First-principles data

[DFT (r2SCAN)] S8 Tl1 V5 (Cm, #8): vibrational free energy (50 K) = 42 meV/atom, vibrational free energy (100 K) = 39 meV/atom, vibrational free energy (200 K) = 24 meV/atom, vibrational free energy (298 K) = 0.0 meV/atom, vibrational free energy (600 K) = -115 meV/atom, vibrational free energy (1000 K) = -326 meV/atom
[r2SCAN+U+rVV10] Cl6 Fr2 V1 (I4/mmm, #139): vibrational free energy (50 K) = 26 meV/atom, vibrational free energy (100 K) = 19 meV/atom, vibrational free energy (200 K) = -6 meV/atom, vibrational free energy (298 K) = -43 meV/atom, vibrational free energy (600 K) = -198 meV/atom, vibrational free energy (1000 K) = -464 meV/atom
[DFT (r2SCAN)] Ag2 Ga2 Ge1 O6 (C2/m, #12): vibrational free energy (50 K) = 66 meV/atom, vibrational free energy (100 K) = 64 meV/atom, vibrational free energy (200 K) = 54 meV/atom, vibrational free energy (298 K) = 36 meV/atom, vibrational free energy (600 K) = -53 meV/atom, vibrational free energy (1000 K) = -227 meV/atom
[DFT (r2SCAN)] CmCl3 (P6_3/m, #176): vibrational free energy (50 K) = 28 meV/atom, vibrational free energy (100 K) = 24 meV/atom, vibrational free energy (200 K) = 3 meV/atom, vibrational free energy (298 K) = -29 meV/atom, vibrational free energy (600 K) = -170 meV/atom, vibrational free energy (1000 K) = -417 meV/atom
[DFT (r2SCAN)] Cs2 F7 Pa1 (C2/c, #15): vibrational free energy (50 K) = 38 meV/atom, vibrational free energy (100 K) = 33 meV/atom, vibrational free energy (200 K) = 13 meV/atom, vibrational free energy (298 K) = -17 meV/atom, vibrational free energy (600 K) = -149 meV/atom, vibrational free energy (1000 K) = -382 meV/atom
[DFT (r2SCAN)] Ag2ZnSnS4 (I-42m): vibrational free energy (50 K) = 31 meV/atom, vibrational free energy (100 K) = 26 meV/atom, vibrational free energy (200 K) = 3 meV/atom, vibrational free energy (298 K) = -30 meV/atom, vibrational free energy (600 K) = -174 meV/atom, vibrational free energy (1000 K) = -424 meV/atom
[r2SCAN+U] In1 Ni2 O6 Sb1 (R3, #146): vibrational free energy (50 K) = 67 meV/atom, vibrational free energy (100 K) = 66 meV/atom, vibrational free energy (200 K) = 59 meV/atom, vibrational free energy (298 K) = 44 meV/atom, vibrational free energy (600 K) = -38 meV/atom, vibrational free energy (1000 K) = -202 meV/atom
[r2SCAN+rVV10] Ba3 S4 Sn1 Te1 (Cmcm, #63): vibrational free energy (50 K) = 24 meV/atom, vibrational free energy (100 K) = 17 meV/atom, vibrational free energy (200 K) = -10 meV/atom, vibrational free energy (298 K) = -48 meV/atom, vibrational free energy (600 K) = -209 meV/atom, vibrational free energy (1000 K) = -482 meV/atom
[DFT (r2SCAN)] Pt2 S3 Tl1 (P-3m1, #164): vibrational free energy (50 K) = 35 meV/atom, vibrational free energy (100 K) = 30 meV/atom, vibrational free energy (200 K) = 9 meV/atom, vibrational free energy (298 K) = -23 meV/atom, vibrational free energy (600 K) = -160 meV/atom, vibrational free energy (1000 K) = -401 meV/atom
[DFT (r2SCAN)] Al2 S5 Se1 Zn3 (R3, #146): vibrational free energy (50 K) = 43 meV/atom, vibrational free energy (100 K) = 40 meV/atom, vibrational free energy (200 K) = 25 meV/atom, vibrational free energy (298 K) = 1 meV/atom, vibrational free energy (600 K) = -115 meV/atom, vibrational free energy (1000 K) = -326 meV/atom
[r2SCAN+U] Cs1 F4 V1 (P2/c, #13): vibrational free energy (50 K) = 46 meV/atom, vibrational free energy (100 K) = 42 meV/atom, vibrational free energy (200 K) = 25 meV/atom, vibrational free energy (298 K) = -1 meV/atom, vibrational free energy (600 K) = -120 meV/atom, vibrational free energy (1000 K) = -335 meV/atom
[DFT (r2SCAN)] Ba1 Pt2 S3 (P4_12_12, #92): vibrational free energy (50 K) = 36 meV/atom, vibrational free energy (100 K) = 31 meV/atom, vibrational free energy (200 K) = 11 meV/atom, vibrational free energy (298 K) = -20 meV/atom, vibrational free energy (600 K) = -155 meV/atom, vibrational free energy (1000 K) = -393 meV/atom
[r2SCAN+rVV10] Ga2 Mg2 S2 Se3 (P-3m1, #164): vibrational free energy (50 K) = 36 meV/atom, vibrational free energy (100 K) = 32 meV/atom, vibrational free energy (200 K) = 15 meV/atom, vibrational free energy (298 K) = -12 meV/atom, vibrational free energy (600 K) = -138 meV/atom, vibrational free energy (1000 K) = -364 meV/atom
[r2SCAN+rVV10] Al1 Cu1 Te4 Zn2 (I-42m, #121): vibrational free energy (50 K) = 26 meV/atom, vibrational free energy (100 K) = 20 meV/atom, vibrational free energy (200 K) = -4 meV/atom, vibrational free energy (298 K) = -39 meV/atom, vibrational free energy (600 K) = -190 meV/atom, vibrational free energy (1000 K) = -449 meV/atom
[DFT (r2SCAN)] Cu1 Pb1 S3 Y1 (Pnma, #62): vibrational free energy (50 K) = 29 meV/atom, vibrational free energy (100 K) = 24 meV/atom, vibrational free energy (200 K) = 1 meV/atom, vibrational free energy (298 K) = -32 meV/atom, vibrational free energy (600 K) = -176 meV/atom, vibrational free energy (1000 K) = -427 meV/atom
[DFT (r2SCAN)] Zn1 Zr2 (I4/mmm, #139): vibrational free energy (50 K) = 25 meV/atom, vibrational free energy (100 K) = 20 meV/atom, vibrational free energy (200 K) = -3 meV/atom, vibrational free energy (298 K) = -37 meV/atom, vibrational free energy (600 K) = -185 meV/atom, vibrational free energy (1000 K) = -441 meV/atom
[r2SCAN+rVV10] In2Te3 (I41md): vibrational free energy (50 K) = 16 meV/atom, vibrational free energy (100 K) = 7 meV/atom, vibrational free energy (200 K) = -26 meV/atom, vibrational free energy (298 K) = -71 meV/atom, vibrational free energy (600 K) = -254 meV/atom, vibrational free energy (1000 K) = -556 meV/atom
[DFT (r2SCAN)] CuRhF6 (R-3): vibrational free energy (50 K) = 57 meV/atom, vibrational free energy (100 K) = 56 meV/atom, vibrational free energy (200 K) = 46 meV/atom, vibrational free energy (298 K) = 28 meV/atom, vibrational free energy (600 K) = -65 meV/atom, vibrational free energy (1000 K) = -245 meV/atom
[DFT (r2SCAN)] Ga1 Mg3 Ni2 (Fd-3m, #227): vibrational free energy (50 K) = 37 meV/atom, vibrational free energy (100 K) = 34 meV/atom, vibrational free energy (200 K) = 20 meV/atom, vibrational free energy (298 K) = -5 meV/atom, vibrational free energy (600 K) = -123 meV/atom, vibrational free energy (1000 K) = -338 meV/atom
[DFT (r2SCAN)] B2 V3 (P4/mbm, #127): vibrational free energy (50 K) = 78 meV/atom, vibrational free energy (100 K) = 78 meV/atom, vibrational free energy (200 K) = 74 meV/atom, vibrational free energy (298 K) = 63 meV/atom, vibrational free energy (600 K) = -4 meV/atom, vibrational free energy (1000 K) = -146 meV/atom
[r2SCAN+rVV10] Cd3 S2 Se1 (Fdd2, #43): vibrational free energy (50 K) = 28 meV/atom, vibrational free energy (100 K) = 22 meV/atom, vibrational free energy (200 K) = -2 meV/atom, vibrational free energy (298 K) = -37 meV/atom, vibrational free energy (600 K) = -187 meV/atom, vibrational free energy (1000 K) = -446 meV/atom
[r2SCAN+U] O7 Si2 V2 (Fd-3m, #227): vibrational free energy (50 K) = 92 meV/atom, vibrational free energy (100 K) = 91 meV/atom, vibrational free energy (200 K) = 86 meV/atom, vibrational free energy (298 K) = 76 meV/atom, vibrational free energy (600 K) = 15 meV/atom, vibrational free energy (1000 K) = -119 meV/atom
[DFT (r2SCAN)] pyrochlore Pt2In2O7: vibrational free energy (50 K) = 72 meV/atom, vibrational free energy (100 K) = 71 meV/atom, vibrational free energy (200 K) = 62 meV/atom, vibrational free energy (298 K) = 47 meV/atom, vibrational free energy (600 K) = -34 meV/atom, vibrational free energy (1000 K) = -196 meV/atom
[r2SCAN+U] Fe1 Mg2 O6 Ru1 (R3, #146): vibrational free energy (50 K) = 72 meV/atom, vibrational free energy (100 K) = 71 meV/atom, vibrational free energy (200 K) = 66 meV/atom, vibrational free energy (298 K) = 53 meV/atom, vibrational free energy (600 K) = -21 meV/atom, vibrational free energy (1000 K) = -173 meV/atom
[DFT (r2SCAN)] In3 S6 Sc1 (P2_1/m, #11): vibrational free energy (50 K) = 35 meV/atom, vibrational free energy (100 K) = 31 meV/atom, vibrational free energy (200 K) = 14 meV/atom, vibrational free energy (298 K) = -14 meV/atom, vibrational free energy (600 K) = -142 meV/atom, vibrational free energy (1000 K) = -370 meV/atom
[r2SCAN+rVV10] Bi2AsS2 (C2/m): vibrational free energy (50 K) = 26 meV/atom, vibrational free energy (100 K) = 19 meV/atom, vibrational free energy (200 K) = -6 meV/atom, vibrational free energy (298 K) = -42 meV/atom, vibrational free energy (600 K) = -195 meV/atom, vibrational free energy (1000 K) = -459 meV/atom
[DFT (r2SCAN)] colquiriite-type lithium strontium hexafluoroaluminate: vibrational free energy (50 K) = 58 meV/atom, vibrational free energy (100 K) = 56 meV/atom, vibrational free energy (200 K) = 45 meV/atom, vibrational free energy (298 K) = 26 meV/atom, vibrational free energy (600 K) = -70 meV/atom, vibrational free energy (1000 K) = -254 meV/atom
[DFT (r2SCAN)] YPd2Ge2 (I4/mmm): vibrational free energy (50 K) = 25 meV/atom, vibrational free energy (100 K) = 20 meV/atom, vibrational free energy (200 K) = -3 meV/atom, vibrational free energy (298 K) = -37 meV/atom, vibrational free energy (600 K) = -186 meV/atom, vibrational free energy (1000 K) = -443 meV/atom
[DFT (r2SCAN)] La2ZrS5 (Pnma): vibrational free energy (50 K) = 35 meV/atom, vibrational free energy (100 K) = 32 meV/atom, vibrational free energy (200 K) = 16 meV/atom, vibrational free energy (298 K) = -11 meV/atom, vibrational free energy (600 K) = -135 meV/atom, vibrational free energy (1000 K) = -359 meV/atom
[r2SCAN+rVV10] Al1 In1 Te4 Zn1 (I-4, #82): vibrational free energy (50 K) = 24 meV/atom, vibrational free energy (100 K) = 17 meV/atom, vibrational free energy (200 K) = -9 meV/atom, vibrational free energy (298 K) = -47 meV/atom, vibrational free energy (600 K) = -205 meV/atom, vibrational free energy (1000 K) = -475 meV/atom
[DFT (r2SCAN)] Co1 O2 Rb3 (Pnma, #62): vibrational free energy (50 K) = 31 meV/atom, vibrational free energy (100 K) = 25 meV/atom, vibrational free energy (200 K) = -1 meV/atom, vibrational free energy (298 K) = -37 meV/atom, vibrational free energy (600 K) = -190 meV/atom, vibrational free energy (1000 K) = -452 meV/atom
[DFT (r2SCAN)] sodium dizirconium tris(phosphate) (R-3c, #167): vibrational free energy (50 K) = 88 meV/atom, vibrational free energy (100 K) = 86 meV/atom, vibrational free energy (200 K) = 78 meV/atom, vibrational free energy (298 K) = 62 meV/atom, vibrational free energy (600 K) = -17 meV/atom, vibrational free energy (1000 K) = -173 meV/atom